compound & symmetry & case & theory & DOS near E_F (about ±0.4 eV) [states/eV per atom] \\
\hline
NbCo3Al2 & P4/mmm & Ge substituting for Al, 1 in 8 & DFT-HSE06 & 0.294 \\